1. P4 Pd2 Sr3 (C2/m): r²SCAN abs. cross section per particle volume (small sphere in water, 400–700 nm) 13 μm²/μm³, abs. cross section per particle volume (small sphere in water, 700–1350 nm) 6.9 μm²/μm³
2. Cu6 La1 Pd6 (Immm): r²SCAN abs. cross section per particle volume (small sphere in water, 400–700 nm) 16 μm²/μm³, abs. cross section per particle volume (small sphere in water, 700–1350 nm) 5.5 μm²/μm³
3. Cu2PdSi (Cmcm): r²SCAN abs. cross section per particle volume (small sphere in water, 400–700 nm) 19 μm²/μm³, abs. cross section per particle volume (small sphere in water, 700–1350 nm) 4.1 μm²/μm³
4. As2 La1 Rh5 (Immm): r²SCAN abs. cross section per particle volume (small sphere in water, 400–700 nm) 14 μm²/μm³, abs. cross section per particle volume (small sphere in water, 700–1350 nm) 4.1 μm²/μm³
5. S3 Ta1 (P2_1/m): r2SCAN+rVV10 abs. cross section per particle volume (small sphere in water, 400–700 nm) 17 μm²/μm³, abs. cross section per particle volume (small sphere in water, 700–1350 nm) 3.2 μm²/μm³
6. Bi1 Ga5 Zn1 (P4/mmm): r²SCAN abs. cross section per particle volume (small sphere in water, 400–700 nm) 4.5 μm²/μm³, abs. cross section per particle volume (small sphere in water, 700–1350 nm) 1.1 μm²/μm³
7. Ge2 Nb1 (I4/mmm): r²SCAN abs. cross section per particle volume (small sphere in water, 400–700 nm) 8.9 μm²/μm³, abs. cross section per particle volume (small sphere in water, 700–1350 nm) 4.3 μm²/μm³
8. Y5As4Te (C2/m): r2SCAN+rVV10 abs. cross section per particle volume (small sphere in water, 400–700 nm) 9.7 μm²/μm³, abs. cross section per particle volume (small sphere in water, 700–1350 nm) 6.9 μm²/μm³
9. Pt3 Rh2 Y1 (Cmmm): r²SCAN abs. cross section per particle volume (small sphere in water, 400–700 nm) 14 μm²/μm³, abs. cross section per particle volume (small sphere in water, 700–1350 nm) 3.2 μm²/μm³
10. Ca2 In1 Ir2 (C2/c): r²SCAN abs. cross section per particle volume (small sphere in water, 400–700 nm) 14 μm²/μm³, abs. cross section per particle volume (small sphere in water, 700–1350 nm) 6.1 μm²/μm³
11. Au1 S2 Te3 Y6 (C2/m): r2SCAN+rVV10 abs. cross section per particle volume (small sphere in water, 400–700 nm) 23 μm²/μm³, abs. cross section per particle volume (small sphere in water, 700–1350 nm) 10 μm²/μm³
12. Cu1 Mg2 Sc1 (Cmcm): r²SCAN abs. cross section per particle volume (small sphere in water, 400–700 nm) 28 μm²/μm³, abs. cross section per particle volume (small sphere in water, 700–1350 nm) 4.1 μm²/μm³
13. Al2 Pd1 Pt1 Zr2 (P-6m2): r²SCAN abs. cross section per particle volume (small sphere in water, 400–700 nm) 15 μm²/μm³, abs. cross section per particle volume (small sphere in water, 700–1350 nm) 4.7 μm²/μm³
14. Pu (P63/mmc): r²SCAN abs. cross section per particle volume (small sphere in water, 400–700 nm) 9.7 μm²/μm³, abs. cross section per particle volume (small sphere in water, 700–1350 nm) 2.6 μm²/μm³
15. Al1 Ho1 (Pbcm): r²SCAN abs. cross section per particle volume (small sphere in water, 400–700 nm) 17 μm²/μm³, abs. cross section per particle volume (small sphere in water, 700–1350 nm) 4.6 μm²/μm³
16. Hf1 Mg2 Sc1 (P4mm): r²SCAN abs. cross section per particle volume (small sphere in water, 400–700 nm) 14 μm²/μm³, abs. cross section per particle volume (small sphere in water, 700–1350 nm) 3.9 μm²/μm³
17. Au1 Ge1 S1 (Amm2): r²SCAN abs. cross section per particle volume (small sphere in water, 400–700 nm) 13 μm²/μm³, abs. cross section per particle volume (small sphere in water, 700–1350 nm) 12 μm²/μm³
18. Ca1 Cu1 Ni4 (P-6m2): r²SCAN abs. cross section per particle volume (small sphere in water, 400–700 nm) 19 μm²/μm³, abs. cross section per particle volume (small sphere in water, 700–1350 nm) 4.4 μm²/μm³
19. Ag9 Al2 Sn1 (P4/mmm): r²SCAN abs. cross section per particle volume (small sphere in water, 400–700 nm) 23 μm²/μm³, abs. cross section per particle volume (small sphere in water, 700–1350 nm) 1.8 μm²/μm³
20. Ag1 Cu1 In1 (Ima2): r²SCAN abs. cross section per particle volume (small sphere in water, 400–700 nm) 11 μm²/μm³, abs. cross section per particle volume (small sphere in water, 700–1350 nm) 2.6 μm²/μm³
21. Ga1 Mg14 Si1 (P-6m2): r²SCAN abs. cross section per particle volume (small sphere in water, 400–700 nm) 5.7 μm²/μm³, abs. cross section per particle volume (small sphere in water, 700–1350 nm) 1.6 μm²/μm³
22. C2 Nb1 Sc1 (P6_3/mmc): r²SCAN abs. cross section per particle volume (small sphere in water, 400–700 nm) 20 μm²/μm³, abs. cross section per particle volume (small sphere in water, 700–1350 nm) 5.1 μm²/μm³
23. Pd4 Pt5 Sn4 (I4/m): r²SCAN abs. cross section per particle volume (small sphere in water, 400–700 nm) 17 μm²/μm³, abs. cross section per particle volume (small sphere in water, 700–1350 nm) 4.8 μm²/μm³
24. Pd3 Sc3 Zn2 (P6_3/mcm): r²SCAN abs. cross section per particle volume (small sphere in water, 400–700 nm) 24 μm²/μm³, abs. cross section per particle volume (small sphere in water, 700–1350 nm) 4.2 μm²/μm³